First-principles data

Task: estimate the PET-OMAD-S (machine-learned potential) result for a neutral H interstitial defect in SrYGa (P4/nmm, tetragonal) (supercell size: 24 atoms, reference: pure elements).
Answer: defect formation enthalpy ΔHf -0.49 eV

Q: What does rMS-RPBEl give for the (001) facet of Nb2Ni7 (C2/m, monoclinic) (5.9-Å-thick slab) (remark: doubtful)?
A: The N(E) within ~0.2 eV of EF is 1.056 states/eV per atom.

Task: estimate the MACE-MPA-0 (machine-learned potential) result for MoNi2Al (P4/mmm, tetragonal) (remark: without LO-TO splitting).
Answer: top zone-centre optical mode 286 cm^-1

Q: What does r2SCAN+D3(BJ)+SOC give for TaZn (P4/nmm, tetragonal)?
A: The N(E) within ~0.4 eV of EF is 0.758 states/eV per atom.

Task: estimate the LDA result for S substituting for N in Nb2CN (Cmc21) (1 in 8).
Answer: N(E) within ~0.4 eV of EF 0.502 states/eV per atom

Q: What does PBEsol give for a neutral Au vacancy (site 2 of 2) in MnAu2Ga (Pmmm, orthorhombic) (supercell size: 32 atoms, reference: pure elements)?
A: The defect formation enthalpy ΔHf is 0.60 eV.

Q: What does HLE17 give for a Ti atom occupying an In lattice site (site 2 of 2) in monoclinic InVO4 (C2/m, monoclinic) (1/4 substitution)?
A: The theoretical occupied-unoccupied gap is 0.684 eV.

Task: estimate the LDA+U result for a Mn atom occupying a Mg lattice site (site 1 of 3) in wadsleyite (Mg2SiO4) (Imma, orthorhombic) (1/8 substitution).
Answer: net magnetic moment of the simulation cell (spin only) 5 Bohr magnetons and largest local spin magnetic moment μ_spin 4.590 Bohr magnetons

Q: What does r²SCAN give for a (001) slab of Pd2Au5Ag2 (around 8 Å in thickness, indices relative to the ordered structure's axes, outermost Au exchanged for Zn)?
A: The N(E) within ~0.2 eV of EF is 0.326 states/eV per atom.

Q: What does PBEsol give for a (001) slab of TaNb2 (approximately 10 Å thick, with Hf on the outermost Nb sites)?
A: The work function is 3.56 eV.

Task: estimate the PET-OMat-S (machine-learned potential) result for ScZrRh6 (P4/mmm, tetragonal).
Answer: mean atomic volume 15.3 Å^3/atom

Q: What does HSE06 give for CsRb3C4O4 (Amm2, orthorhombic)?
A: The theoretical E_gap is 3.38 eV.